Q: What does r2SCAN give for intermetallic HfCo4Au (space group F-43m)?
A: The volume dependence of the magnetic moment, ∂ln m/∂ln V is 0.89 and the bulk modulus −V(∂P/∂V) is 188 GPa.

Task: estimate the r2SCAN result for CaLaPd8B2 (calcium lanthanum palladium boride) (space group P6/mmm).
Answer: R at λ = 450 nm 56 %, R at λ = 550 nm 57 %, R at λ = 633 nm 58 % and R at λ = 650 nm 57 %

Q: What does r²SCAN+rVV10 give for Rb3LiPa2Te6 (rubidium lithium protactinium telluride) (space group C2/m)?
A: The net magnetization is 0.0 μB/atom.

Task: estimate the r2SCAN result for intermetallic CaAuGa3 (space group Cmcm).
Answer: average volume per atom 20 Å3/atom

Task: estimate the r²SCAN+rVV10 result for Tl2Sn2S5 (thallium tin sulfide) (space group C2/c).
Answer: K/G 2.29, longitudinal wave speed cL 3.11 km s⁻¹, shear-wave speed cs 1.63 km s⁻¹, average sound velocity 1.82 km s⁻¹, Debye temp. 183 K and minimum lattice thermal conductivity 0.40 W/mK

Task: estimate the r²SCAN with spin–orbit coupling result for PbAc2MgO6 (lead actinium magnesium oxide) (space group P21/c).
Answer: Eg (r2SCAN+SOC) 2.61 eV

Q: What does r²SCAN+rVV10 give for Sn3S2Cl2 (space group C2/m)?
A: The mean Bader effective charge QB of Sn is 1.13 e, the mean Bader effective charge QB of S is -0.99 e and the mean Bader effective charge QB of Cl is -0.70 e.

Task: estimate the r²SCAN+rVV10 result for Zr2Te3 (space group C2/c).
Answer: Im ε_inter at ħω = 0.5 eV 23, Im ε_inter at ħω = 0.75 eV 24, Im ε_inter at ħω = 1 eV 17, Im ε_inter at ħω = 1.25 eV 10, Im ε_inter at ħω = 1.5 eV 7.7 and Im ε_inter at ħω = 2 eV 9.3